Calculated properties

Formula; Space group; Case; Theory; Lowest optical phonon at the zone centre (negative if imaginary) [cm⁻¹]
B2 PdCu; -; +2% uniaxial strain along [110], other dimensions held; DFT (r2SCAN); 195.2
InBNSb; R3m; -; DFT (r2SCAN); 84.48